Calculated properties

When Ge4MoReN8 (Pmma) is calculated with r2SCAN, the bulk modulus is 102 GPa.
When KCoMn2O6 (P-31m) is calculated with r2SCAN+U, the bulk modulus is 72 GPa.
When VCoGe (Pnma) is calculated with r2SCAN, the bulk modulus is 163 GPa.
We ran r2SCAN+U+rVV10 on Rb2Ni3O7 (P-1) and found that its bulk modulus is 86 GPa.
When TaW6 (R-3m) is calculated with r2SCAN+D4, the bulk modulus is 308 GPa.
When W2Tc5Ge2 (I4mm) is calculated with r2SCAN, the bulk modulus is 279 GPa.
When Ti13Co2 (P-1) is calculated with r2SCAN, the bulk modulus is 122 GPa.
We ran r2SCAN on ScHf2Ir2PtSnBiTe (Imm2) and found that its bulk modulus is 141 GPa.
We ran PBEsol on Li15Al2N2 (P3m1) and found that its bulk modulus is 24 GPa.
When six-layer hexagonal barium ruthenate is calculated with r2SCAN, the bulk modulus is 146 GPa.
When Lu2Rh3Al9 (Cmcm) is calculated with r2SCAN, the bulk modulus is 132 GPa.
We ran r2SCAN on HfTaIr2SnBi (P-4m2) and found that its bulk modulus is 173 GPa.
We ran r2SCAN on ordered Cu2Se2.5S0.5 (Pmmn) and found that its bulk modulus is 72 GPa.
When Ba4Ga6O12Te (I-43m) is calculated with r2SCAN, the bulk modulus is 77 GPa.
We ran r2SCAN on YNbB4 (Pmmm) and found that its bulk modulus is 222 GPa.
In the lab, SnO2 (P42/mnm) shows a bulk modulus of 212.3 GPa (rutile). We ran r2SCAN on rutile SnO2 (P42/mnm) and found that its bulk modulus is 208 GPa.
We ran PBEsol on Sc2NbMo2C4H (R3m) and found that its bulk modulus is 244 GPa.
When La3Bi2Te3 (P63/mcm) is calculated with r2SCAN+rVV10, the bulk modulus is 48 GPa.
When CuIrO2 (R-3m) is calculated with r2SCAN, the bulk modulus is 197 GPa.
When ordered Sr0.25Ca0.75Cl2 (Pm-3m) is calculated with r2SCAN, the bulk modulus is 42 GPa.
We ran r2SCAN on Pt3B2S6 (P6/m) and found that its bulk modulus is 25 GPa.
When MgTi3Ta2N6 (C2/m) is calculated with PBEsol, the bulk modulus is 295 GPa.
When MgSi9C9 (P3m1) is calculated with PBEsol, the bulk modulus is 201 GPa.
We ran r2SCAN on FeRu3Si4 (R-3m) and found that its bulk modulus is 274 GPa.